Ta4Te5Se (Pm) was studied in optB88-vdW (remark: doubtful: it includes the strain energy of another functional's geometry), where its energy relative to the composition-weighted average of Ta2Se3 and Ta2Te3 in their P21/m forms equals 10.08 meV/atom.